crystal & case & functional & remark & initial-state Zn 1s core-level binding energy shift relative to the Zn average in the defect-free film [eV] & defect-induced initial-state shift in the Zn 1s binding energy of the same atom [eV] \\
\hline
InGaZnO$_4$ with an amorphous structure & Zn atom (bonded to 4 O; 3.01 Å from the defect) at an O vacancy holding two H (charge 0; as two H on metals; the missing O was bonded to 3 In and 1 Zn; nearest metals Zn at 1.9 Å, In at 2.2 Å, In at 2.2 Å, In at 2.3 Å and Zn at 3.0 Å) & r2SCAN meta-GGA & not checked against measurements; a learned potential made the glass; with the core hole its sign may differ & 0.45 & -0.04 \\